Simulation summary

Y3Mg2RhIr2In(010) (Amm2) (outermost layer Y, subsurface Ir) was studied in r²SCAN, where its WF equals 3.08 eV.
Within r²SCAN, the (100) surface of NiPd5 (P4/mmm) (ending in half a plane of NiPd2 over 3 Pd) is found to have a WF of 4.68 eV.
Within r²SCAN+rVV10, Y8Ge3AsTe4(01-12) (R-3m) (outermost layer 2 Y, subsurface Ge2Te2) is found to have a WF of 3.65 eV.
TiRu3O8(011) (Immm) (outermost layer O, subsurface O and 2 Ru) was studied in r²SCAN, where its WF equals 5.87 eV.